Within r²SCAN, LiBa3PtO6 in R-3c, rhombohedral is found to have a nearest neighbours (Pt–O) of 2.01 Å, a nearest neighbours (Li–O) of 2.30 Å and a nearest neighbours (Ba–O) of 2.63 Å.
Within r2SCAN shifted to the HSE06 gap, Cs2UO4 in I4/mmm is found to have a refractive index at long wavelengths of 1.89, an electronic permittivity of 3.58, a refractive index at 589 nm of 1.94, a birefringence at long wavelengths of 0.021, a birefringence at 589 nm of 0.005 and a Abbe number of 28.
Sc2FeAl3 in R-3m, rhombohedral was studied in r²SCAN, where its plasma frequency equals 4.22 eV, its rms Fermi velocity equals 3.97 ×10⁵ m/s, its resistivity times mean free path equals 11.8 ×10⁻¹⁶ Ω m², its lowest plasma frequency equals 4.01 eV, its highest plasma frequency equals 4.61 eV and its resistivity times mean free path along best axis equals 9.18 ×10⁻¹⁶ Ω m².
Sc4GaS3 in I4/mmm, tetragonal was studied in r²SCAN, where its states at the Fermi level equals 0.25 per eV per atom.
C15H8BrNS2 in P-1, triclinic was studied in r2SCAN+rVV10, where its distance to the next valence band equals 0.36 eV.
VRh2Cu in Pmmn, orthorhombic was studied in r²SCAN, where its formation energy equals -0.33 eV per atom.
CaLa2SnN in P4/mmm, tetragonal was studied in r2SCAN+rVV10, where its colour CIELAB (L*) equals 68, its colour CIELAB (a*) equals 1, its colour CIELAB (b*) equals -5 and its colour CIELAB (C*) equals 5.
Within r²SCAN, Rb2Y2BiO6 in C2/m, monoclinic is found to have an electron effective mass of 1.80 electron masses.